DFT results

DFT-PBE gives BST 50/50 (BaSrTi2O6) (space group #123) (-3% biaxial strain in the (110) plane) a strain perpendicular to the (110) plane of 1.830 %.
DFT-PBE gives MnFePtNi9 (space group #99) (+2% biaxial strain in the (110) plane) a strain perpendicular to the (110) plane of -1.213 %.